Calculated properties

1. In3GaTe2Se2 in P3m1, Bi substituting for Se (site 4 of 4), 1 in 12: r²SCAN+D3(BJ) (remark: doubtful: the moment doesn't fit the electron count, so bands are partly filled on this k-mesh) net spin magnetisation per cell 0.547 μ_B, largest on-site spin moment 0.086 μ_B
2. TiSi₄C₅ in I4̄, tetragonal, neutral titanium vacancy, 40 atoms/cell: r2SCAN net spin magnetisation per cell 4 μ_B, largest on-site spin moment 0.504 μ_B
3. Cs2LiCoC6N6 in Fm-3m, neutral N vacancy, 32-atom cell: PBEsol net spin magnetisation per cell 1 μ_B, largest on-site spin moment 0.482 μ_B
4. CaIn2SnO6 in R3, neutral In vacancy (site 1 of 2), 30-atom cell: PBEsol net spin magnetisation per cell 2.999 μ_B
5. MnRb₄Br₆ in R3̄c, rhombohedral, neutral bromine vacancy, 44 atoms/cell: r2SCAN net spin magnetisation per cell 19 μ_B, largest on-site spin moment 4.636 μ_B
6. TaCl₄ (tantalum tetrachloride) in C2/m, monoclinic, neutral chlorine vacancy (site 1 of 3), 40 atoms/cell: optB88-vdW net spin magnetisation per cell 0.999 μ_B, largest on-site spin moment 0.234 μ_B
7. B₄PAsSb₂ in I4̄2m, tetragonal, neutral boron vacancy, 32 atoms/cell: mBJ (remark: doubtful: the moment doesn't fit the electron count, so bands are partly filled on this k-mesh) net spin magnetisation per cell 0.778 μ_B, largest on-site spin moment 0.095 μ_B
8. LaSe₂ (lanthanum diselenide) in Pma2, orthorhombic, arsenic-on-selenium substitution (site 4 of 4), substituted fraction x = 1/16: TASK (remark: doubtful) net spin magnetisation per cell 0.332 μ_B, largest on-site spin moment 0.050 μ_B
9. Cs₃PoSe in P6̄, hexagonal, neutral polonium vacancy (site 2 of 2), 30 atoms/cell: PBEsol (remark: doubtful: the moment doesn't fit the electron count, so bands are partly filled on this k-mesh) net spin magnetisation per cell 0.936 μ_B, largest on-site spin moment 0.015 μ_B
10. MgV2HfO6 in R3, neutral V vacancy (site 1 of 2), 40-atom cell: optB88-vdW net spin magnetisation per cell 11 μ_B, largest on-site spin moment 1.780 μ_B
11. K3BAs2 in C2/c, S substituting for As, 1 in 8: PBEsol net spin magnetisation per cell 0.997 μ_B, largest on-site spin moment 0.167 μ_B
12. MgZnTe2 in Pnma, neutral Zn vacancy, 32-atom cell: r²SCAN+D3(BJ) (remark: doubtful: the moment doesn't fit the electron count, so bands are partly filled on this k-mesh) net spin magnetisation per cell 1.336 μ_B, largest on-site spin moment 0.376 μ_B
13. IrPbKH₆ in P3m1, trigonal, neutral potassium vacancy, 72 atoms/cell: PBEsol (remark: doubtful: the moment doesn't fit the electron count, so bands are partly filled on this k-mesh) net spin magnetisation per cell 0.750 μ_B, largest on-site spin moment 0.074 μ_B
14. In₂TiO₅ (indium titanate) in Cmcm, orthorhombic, neutral indium vacancy, 48 atoms/cell: r2SCAN net spin magnetisation per cell 3 μ_B, largest on-site spin moment 0.662 μ_B
15. SnMn₂MgO₆ in R3, rhombohedral, chlorine-on-oxygen substitution (site 1 of 2), substituted fraction x = 1/24: PBEsol+U net spin magnetisation per cell 33 μ_B, largest on-site spin moment 4.538 μ_B
16. ZnCdMg₂O₄ in P4/mmm, tetragonal, neutral cadmium vacancy, 32 atoms/cell: PBEsol (remark: doubtful: the moment doesn't fit the electron count, so bands are partly filled on this k-mesh) net spin magnetisation per cell 1.031 μ_B, largest on-site spin moment 0.183 μ_B